We ran rev-vdW-DF2 on Ru(EtCp)2 adsorbed on bare Ni(111) (molecularly adsorbed at 1.20 per nm²) (remark: partly dissociated, with a bond stretched by over 18%) and found that its shortest bond from adsorbate Ru to surface Ni is 2.44 Å.